Calculated properties

According to DFT-r2SCAN, La6IrO12 (space group R-3) (remark: doubtful: two programs disagree under PBEsol) has an E_onset (α = 10 μm⁻¹) of 1.821 eV, a R(589 nm) of 25.41 % and an extinction coefficient κ (λ = 589 nm) of 0.958.